Ag6MgO4 (P63mc) by DFT (PBE) → formation energy -0.3 eV/atom
TiCoNiSi3 (R3m) by DFT (PBE) → formation energy -0.5 eV/atom
ordered InAs0.5Sb0.5 (P-4m2) by PET-MAD-S 1.6 (machine-learned potential) → formation energy 0.0 eV/atom
In3GaTe2Se2 (F222) by PET-OMat-S (machine-learned potential) → formation energy -0.3 eV/atom